| Crystal | Method | Remark | Result |
|---|---|---|---|
| GaP/Al₀.₈₇₅Ga₀.₁₂₅P heterojunction grown on GaP(110) | HSE06 + SOC | - | conduction band discontinuity ΔE_c (positive if higher in the second layer) -0.530 eV; valence band discontinuity ΔE_v (positive if higher in the first layer) 0.503 eV; theoretical bandgap of the first layer 2.22 eV; theoretical bandgap of the second layer 2.19 eV |
| In₀.₁₂₅Ga₀.₈₇₅Sb/GaSb heterojunction grown on InAs(001) | HSE06 + SOC | - | conduction band discontinuity ΔE_c (positive if higher in the second layer) 0.0865 eV; valence band discontinuity ΔE_v (positive if higher in the first layer) 0.0560 eV; theoretical bandgap of the first layer 0.468 eV; theoretical bandgap of the second layer 0.610 eV |
| In₀.₁₂₅Ga₀.₈₇₅As/AlAs₀.₆₈₇₅P₀.₃₁₂₅ heterojunction grown on GaAs(001) | HSE06 + SOC | - | conduction band discontinuity ΔE_c (positive if higher in the second layer) 0.108 eV; valence band discontinuity ΔE_v (positive if higher in the first layer) 0.733 eV; theoretical bandgap of the first layer 1.09 eV; theoretical bandgap of the second layer 1.93 eV |
| In0.0625Al0.9375P/Al0.8125Ga0.1875P on In0.0625Al0.9375P(001) | HSE06 + SOC | - | conduction band discontinuity ΔE_c (positive if higher in the second layer) 0.0398 eV; valence band discontinuity ΔE_v (positive if higher in the first layer) -0.0806 eV; theoretical bandgap of the first layer 2.23 eV; theoretical bandgap of the second layer 2.19 eV |
| AlAs/In₀.₈₁₂₅Al₀.₀₆₂₅Ga₀.₁₂₅As₀.₂₅P₀.₇₅ heterojunction grown on In₀.₈₁₂₅Al₀.₁₈₇₅P(001) | HSE06 + SOC | - | conduction band discontinuity ΔE_c (positive if higher in the second layer) -0.345 eV; valence band discontinuity ΔE_v (positive if higher in the first layer) -0.110 eV; theoretical bandgap of the first layer 1.77 eV; theoretical bandgap of the second layer 1.31 eV |
| InP/Cd0.1875Mg0.8125Se on InP(110) | HSE06 + SOC | this method failed a lab check: barrier for electrons | conduction band discontinuity ΔE_c (positive if higher in the second layer) 0.539 eV |
| Si₀.₃₇₅Ge₀.₅₆₂₅Sn₀.₀₆₂₅/Ge heterojunction grown on Ge(001) | HSE06 + SOC | - | conduction band discontinuity ΔE_c (positive if higher in the second layer) 0.114 eV; valence band discontinuity ΔE_v (positive if higher in the first layer) -0.174 eV; theoretical bandgap of the first layer 0.775 eV; theoretical bandgap of the second layer 0.716 eV |
| GaAs₀.₆₈₇₅P₀.₃₁₂₅/Al₀.₄₃₇₅Ga₀.₅₆₂₅As heterojunction grown on GaAs(001) | HSE06 + SOC | - | conduction band discontinuity ΔE_c (positive if higher in the second layer) 0.202 eV; valence band discontinuity ΔE_v (positive if higher in the first layer) 0.164 eV; theoretical bandgap of the first layer 1.55 eV; theoretical bandgap of the second layer 1.92 eV |
| In₀.₆₈₇₅Ga₀.₃₁₂₅P/In₀.₅₆₂₅Al₀.₄₃₇₅As₀.₅P₀.₅ heterojunction grown on InP(110) | HSE06 + SOC | - | conduction band discontinuity ΔE_c (positive if higher in the second layer) 0.330 eV; valence band discontinuity ΔE_v (positive if higher in the first layer) 0.0331 eV; theoretical bandgap of the first layer 1.23 eV; theoretical bandgap of the second layer 1.59 eV |
| Al₀.₀₆₂₅Ga₀.₉₃₇₅N/In₀.₁₂₅Al₀.₈₇₅N heterojunction grown on GaN(0001) | HSE06 + SOC | - | conduction band discontinuity ΔE_c (positive if higher in the second layer) 0.569 eV; theoretical bandgap of the first layer 3.35 eV; theoretical bandgap of the second layer 4.34 eV |
| PbZr₀.₂₅Ti₀.₇₅O₃/SrSnO₃ heterojunction grown on SrSnO₃(001) | a dielectric-dependent hybrid + SOC | this method failed a lab check: barrier for electrons | conduction band discontinuity ΔE_c (positive if higher in the second layer) 0.225 eV |
| Ca₀.₅Pb₀.₅ZrO₃/Ba₀.₅Pb₀.₅ZrO₃ heterojunction grown on PbHfO₃(001) | a dielectric-dependent hybrid + SOC | this method failed a lab check: barrier for electrons | conduction band discontinuity ΔE_c (positive if higher in the second layer) -0.550 eV |
| In₀.₁₂₅Ga₀.₈₇₅N/Al₀.₃₁₂₅Ga₀.₆₈₇₅N heterojunction grown on GaN(0001) | HSE06 + SOC | - | conduction band discontinuity ΔE_c (positive if higher in the second layer) 0.679 eV; theoretical bandgap of the first layer 2.75 eV; theoretical bandgap of the second layer 3.80 eV |
| Ge/Si₀.₃₁₂₅Ge₀.₆₈₇₅ heterojunction grown on Si₀.₂₅Ge₀.₇₅(001) | HSE06 + SOC | - | conduction band discontinuity ΔE_c (positive if higher in the second layer) -0.102 eV; valence band discontinuity ΔE_v (positive if higher in the first layer) 0.299 eV; theoretical bandgap of the first layer 0.704 eV; theoretical bandgap of the second layer 0.902 eV |
| In₀.₂₅Ga₀.₇₅As/Al₀.₇₅Ga₀.₂₅As₀.₉₃₇₅Sb₀.₀₆₂₅ heterojunction grown on GaAs(001) | HSE06 + SOC | - | conduction band discontinuity ΔE_c (positive if higher in the second layer) 0.448 eV; valence band discontinuity ΔE_v (positive if higher in the first layer) 0.389 eV; theoretical bandgap of the first layer 0.950 eV; theoretical bandgap of the second layer 1.79 eV |
| GaSb/In₀.₁₈₇₅Al₀.₈₁₂₅As₀.₅₆₂₅Sb₀.₄₃₇₅ heterojunction grown on GaSb(001) | HSE06 + SOC | - | conduction band discontinuity ΔE_c (positive if higher in the second layer) 0.167 eV; valence band discontinuity ΔE_v (positive if higher in the first layer) 0.599 eV; theoretical bandgap of the first layer 0.589 eV; theoretical bandgap of the second layer 1.36 eV |
| NaNbO₃/BaTiO₃ heterojunction grown on BaTiO₃(001) | a dielectric-dependent hybrid + SOC | this method failed a lab check: barrier for electrons | conduction band discontinuity ΔE_c (positive if higher in the second layer) 0.183 eV |
| Hg₀.₄₃₇₅Cd₀.₅₆₂₅S/Hg₀.₃₇₅Mg₀.₆₂₅S₀.₄₃₇₅Se₀.₅₆₂₅ heterojunction grown on InP(001) | HSE06 + SOC | - | conduction band discontinuity ΔE_c (positive if higher in the second layer) 0.633 eV; valence band discontinuity ΔE_v (positive if higher in the first layer) 0.0836 eV; theoretical bandgap of the first layer 1.27 eV; theoretical bandgap of the second layer 1.98 eV |
| Zn₀.₃₇₅Cd₀.₆₂₅S/ZnSe heterojunction grown on GaAs(001) | HSE06 + SOC | - | conduction band discontinuity ΔE_c (positive if higher in the second layer) 0.509 eV; valence band discontinuity ΔE_v (positive if higher in the first layer) -0.621 eV; theoretical bandgap of the first layer 2.43 eV; theoretical bandgap of the second layer 2.32 eV |
| In0.125Ga0.875As/In0.375Al0.4375Ga0.1875P on GaAs(001) | HSE06 + SOC | - | conduction band discontinuity ΔE_c (positive if higher in the second layer) 0.272 eV; valence band discontinuity ΔE_v (positive if higher in the first layer) 0.745 eV; theoretical bandgap of the first layer 1.09 eV; theoretical bandgap of the second layer 2.11 eV |
| InSb/In₀.₈₁₂₅Al₀.₁₈₇₅Sb heterojunction grown on InSb(110) | HSE06 + SOC | - | conduction band discontinuity ΔE_c (positive if higher in the second layer) 0.144 eV; valence band discontinuity ΔE_v (positive if higher in the first layer) 0.0542 eV; theoretical bandgap of the first layer 0.0771 eV; theoretical bandgap of the second layer 0.275 eV |
| Zn₀.₄₃₇₅Cd₀.₅₆₂₅Se/Hg₀.₅Zn₀.₀₆₂₅Mg₀.₄₃₇₅Se heterojunction grown on InP(001) | HSE06 + SOC | - | conduction band discontinuity ΔE_c (positive if higher in the second layer) -0.359 eV; valence band discontinuity ΔE_v (positive if higher in the first layer) -0.0403 eV; theoretical bandgap of the first layer 1.68 eV; theoretical bandgap of the second layer 1.29 eV |
| Si₀.₆₂₅Ge₀.₃₇₅/Si₀.₉₀₆₂₅Sn₀.₀₉₃₇₅ heterojunction grown on Si₀.₅Ge₀.₅(001) | HSE06 + SOC | - | conduction band discontinuity ΔE_c (positive if higher in the second layer) -0.123 eV; valence band discontinuity ΔE_v (positive if higher in the first layer) 0.0425 eV; theoretical bandgap of the first layer 0.920 eV; theoretical bandgap of the second layer 0.839 eV |
| Al₀.₇₅Ga₀.₂₅N/AlN heterojunction grown on AlN(101̄0) | HSE06 + SOC | - | conduction band discontinuity ΔE_c (positive if higher in the second layer) 0.396 eV; theoretical bandgap of the first layer 4.99 eV; theoretical bandgap of the second layer 5.64 eV |